DFT results

an O vacancy near the interface of SiO2 on Si(001) (model 2), 1.4 Å into the Si from interface 1, total charge 0, reaction: Si-Si + NH3 → Si-NH2 + H-Si
functional: RPBE
remark: one path at one site in one model; the bonds that change differ from those named; may include a change elsewhere in the stack; not checked against measurements
E_TS − E_IS: 1.13 eV
activation energy for the reverse reaction, E_a,r: 0.74 eV
energy of reaction (final minus initial state): 0.40 eV

Ga DB (As_2O back-bonded) near Al2O3/GaAs(001) with Ga termination, 0.5 Å into the GaAs from interface 2, the lower cation-terminated (001) face of GaAs against Al2O3, total charge 0, reaction: Ga• + H2 → Ga-H + H
functional: HSE06 hybrid DFT
remark: one path at one site in one model; the released atom ends up bonded, not free; not checked against measurements
E_TS − E_IS: 0.63 eV
activation energy for the reverse reaction, E_a,r: 0.56 eV
energy of reaction (final minus initial state): 0.07 eV

oxygen vacancy near the a-SiO2/a-InGaZnO4 interface (model 2), 6.6 Å into the amorphous InGaZnO4 from interface 1, total charge +2, reaction: H in the O vacancy + H on a nearby anion → the vacancy + H2
functional: HSE06 hybrid DFT
remark: one path at one site in one model; the reactants have a lower arrangement; not checked against measurements
E_TS − E_IS: 1.46 eV

interfacial Si dangling bond with two Si and one Ge neighbours at HfO2/SiO2 on Si0.75Ge0.25(001) coherently strained to Si, 0.4 Å into the Si0.75Ge0.25 from interface 1, the upper (001) face of Si0.75Ge0.25 against SiO2, total charge 0, reaction: among the atoms of Si• + HF, a step that breaks Ge-Si, Hf-F and O-H and forms Si-F and Si-H
functional: LC-ωPBE
remark: one path at one site in one model; a more direct path may be much lower; not checked against measurements
E_TS − E_IS: 3.10 eV
activation energy for the reverse reaction, E_a,r: 2.14 eV

intact Si–Si bond close to the Si4O5N2/Si(001) interface, 1.0 Å into the Si from interface 1, total charge 0, reaction: among the atoms of Si-Si + HCl, a step that breaks Si-Si and Cl-H and forms Si-H, Si-Cl and Si-H
functional: r2SCAN meta-GGA
remark: one path at one site in one model; a more direct path may be much lower; not checked against measurements
E_TS − E_IS: 1.06 eV
activation energy for the reverse reaction, E_a,r: 0.82 eV

SiO2/Si0.75Ge0.25(001) strained to Si, Si dangling bond (backed by two Si and one Ge, a model of the Pb1 centre) near the interface, 1.0 Å into the Si0.75Ge0.25 from interface 1, total charge 0, reaction: Si-H + HF → Si-F + H2
functional: r²SCAN+rVV10
remark: one path at one site in one model; the reactants have a lower arrangement; not checked against measurements
E_TS − E_IS: 1.51 eV

a C dangling bond (backed by three Si, a C adatom over a second-layer C) near the interface of nitrided SiO2 on the polar faces of 4H-SiC, 0.5 Å into the amorphous SiO2 from interface 1, the Si face, (0001), of 4H-SiC against nitrided SiO2, total charge +1, reaction: C-H + H in a bond of the channel → bare C + H2
functional: r2SCAN meta-GGA
remark: one path at one site in one model; the bonds that change differ from those named; an end point may not be fully relaxed; more than one step, with one saddle converged; the same calculation in HSE06 missed its lab check
E_TS − E_IS: 1.23 eV

an O vacancy near the interface of amorphous HfO2 on amorphous InGa3Zn2O8, 5.5 Å into the amorphous HfO2 from interface 2, total charge 0, reaction: the O vacancy + H2 → 2 H on its cations
functional: r²SCAN+rVV10
remark: one path at one site in one model; the start was held apart, and is no minimum; the H2 is bound to the site; may include a change elsewhere in the stack; more than one step, with one saddle converged; a lower spin state wasn't relaxed; not checked against measurements
E_TS − E_IS: 0.22 eV